{"formula": "RuFeO3", "sg": "R3c", "xc": "CHGNet 0.3.0 (machine-learned potential)", "remark": "doubtful: it relaxed to a cell whose proportions differ from the given one's by over 8%", "frequency of the lowest Γ-point optical mode (negative values denote imaginary frequencies) [cm⁻¹]": 121.7}
{"formula": "InN", "case": "+1.5% isotropic strain within the (0001) plane", "xc": "r2SCAN", "frequency of the lowest Γ-point optical mode (negative values denote imaginary frequencies) [cm⁻¹]": 89.84}
{"formula": "Ba3ZnO4", "sg": "R-3c", "xc": "MACE-MPA-0 (machine-learned potential)", "frequency of the lowest Γ-point optical mode (negative values denote imaginary frequencies) [cm⁻¹]": 52.68}
{"formula": "Hf2VPb", "sg": "P4/mmm", "xc": "PBEsol", "frequency of the lowest Γ-point optical mode (negative values denote imaginary frequencies) [cm⁻¹]": 91.04, "optical reflectance for 589 nm light [%]": 48.76, "refractive index at a wavelength of 193 nm": 1.114, "optical extinction coefficient at a wavelength of 193 nm": 2.307}